Simulation summary

Task: estimate the r2SCAN+rVV10 result for a freestanding HfO2 membrane with (001) faces and 6 cation layers, derived from the polar oIII polymorph (Pca2_1) (polar axis along c, uptake of 4 H2O per face per 26 Å² cell, face polarity as cut) (remark: not checked against measurements; the film left that phase as it relaxed, and what it became depends on the search; some molecules are loosely bound and turn easily; sensitive to the arrangement of H).
Answer: vacuum level at the polarization's positive face minus that at its negative face -1.54 eV

Q: What does LDA on r2SCAN+rVV10 geometries give for a freestanding ZrO2 membrane with (111) faces and 3 cation layers, derived from the polar oIII polymorph (Pca2_1) (polar axis [001], coverage of 4 H2O per 46 Å² on each face, with 1 H⁺ per 46 Å² shifted from the positive face to the negative face) (remark: not checked against measurements; some molecules are loosely bound and turn easily; sensitive to the arrangement of H)?
A: The vacuum level at the polarization's positive face minus that at its negative face is 0.73 eV.